- V3B2 [P4/mbm], Sn replacing vanadium (12-fold site), 1 in 18: SOGGA (remark: doubtful: it includes the strain energy of another functional's geometry) energy of substitution 2.3 eV
- Ni3CdO4 [Pm-3n]: r2SCAN density of states within about 0.4 eV of the Fermi energy 0.321 states/eV per atom
- Cu3CaSi3GeO12 [R-3]: GAM magnetic moment 0.1 μB per atom
- Ga2Al2Pd2Sc3 [Pm]: PBEsol enthalpy of formation -0.8 eV/atom
- Pd2Ni6N [Fm-3m]: r²SCAN+rVV10 enthalpy of formation 0.0 eV/atom
- BeZn2Te3 [P3m1]: HSE06 V/N 27 Å³ per atom
- Y4SeS3Te2 [C2]: r2SCAN hole effective mass (harmonic mean over directions) 0.433 m₀, Hill-averaged shear modulus GH 24.51 GPa, E_VRH 62.97 GPa, formation energy referenced to the Immm phases of Y2Se2Te and Y2S2Te 4.376 meV per atom, Poisson's ratio (Voigt–Reuss–Hill average) 0.284, aggregate compressional wave velocity VP 4.380 km s⁻¹
- Ti2CuAl3 [P63/mmc]: r2SCAN magnetic moment 0.3 μB per atom
- LiBaGaP2 [C2/m], (100) surface, 10.8 Å film: LDA (remark: doubtful: it includes the strain energy of another functional's geometry) surface energy per unit area 1.0 J m⁻²
- Sn2Zn3Au2 [P63/mmc], neutral Au self-interstitial, 42-atom cell, from the pure elements: HSE06 (remark: doubtful: it includes the strain energy of another functional's geometry) ΔEf 0.8 eV
- Mg6RhIn2 [P31m], neutral In vacancy, 54-atom cell, from the pure elements: r2SCAN ΔEf 1.1 eV
- In3Ag8 [C2/m], (110) surface, 7.4 Å film: HISS (remark: doubtful: it includes the strain energy of another functional's geometry) surface energy per unit area 0.8 J m⁻²
- SrAuSn2 [Cmcm], (001) surface, 4.6 Å film: r2SCAN surface energy per unit area 0.7 J m⁻²
- In7PAsSb5 [P1], neutral In vacancy (site 2 of 7), 28-atom cell, from the pure elements: mBEEF (remark: doubtful: it includes the strain energy of another functional's geometry) ΔEf 2.9 eV
- Ti4NbGe3 [I4/mcm], (101) surface, 4.5 Å film: PBEsol vacuum work function 4.0 eV
- Cu2ScYO4 [P-3m1], (11-20) surface, 8.4 Å film: PBEsol surface energy per unit area 1.0 J m⁻²
- CaGe3, (101)-oriented film, about 13 Å thick: HSE06 calculated band gap Eg 0.0 eV
- AlIn4As2Sb3 [Imm2], (100) surface, 4.4 Å film: LDA IP 4.9 eV
- Pb3S2Se [P4/mmm], Sb replacing Pb (next to 5 S and 1 Se), 1 in 12: r2SCAN a 4.296 angstrom, lattice parameter c 17.97 angstrom, mean distance between the dopant and its 6 nearest neighbours 2.982 angstrom, change in cell volume per atom -0.070 %
- Pb8Sn2S5Se5 [P-1], In substituting for Sn, 1 in 4: PBEsol (remark: doubtful) total magnetization of the cell 0.286 Bohr magnetons, largest single-site spin moment (m_max) 0.052 Bohr magnetons
- Ti2HfN3 [C2/m]: PBEsol enthalpy of formation -1.9 eV/atom
- GaZnAg [P3m1], (11-20) surface, 8.8 Å film: HSE06 (remark: doubtful: it includes the strain energy of another functional's geometry) surface energy per unit area 0.7 J m⁻²
- In3Sc2Sr [P4/mmm]: HSE06 density of states within about 0.4 eV of the Fermi energy 0.513 states/eV per atom
- In5Pd11 [P2/m]: r2SCAN a 5.654 angstrom, lattice parameter b 4.106 angstrom, lattice parameter c 11.28 angstrom